Calculated properties

a free-standing (-111) film of 6 cation layers cut from monoclinic (P21/c) Hf0.5Zr0.5O2 (Hf and Zr in alternate planes, bare, doped with 2 Dy for Hf and 1 O vacancy per 44 Å² cell, dopants in the second cation layer) was studied in PBEsol on r²SCAN+rVV10 geometries (remark: the same calculation in r2SCAN+rVV10 missed its lab check; includes a move of the O vacancy to the surface), where its Dy segregation energy relative to the film center, negative when favorable equals -0.486 eV per Dy.
Within PBEsol on r²SCAN+rVV10 geometries, an unsupported ultrathin film of rutile-phase TiO₂ (P42/mnm) consisting of 6 cation planes parallel to (110) (2×1 cell, bare, doped with 2 Dy for Ti and 1 O vacancy per 38 Å² cell, dopants in the second cation layer) (remark: the same calculation in r2SCAN+rVV10 missed its lab check) is found to have a Dy segregation energy relative to the film center, negative when favorable of -0.222 eV per Dy.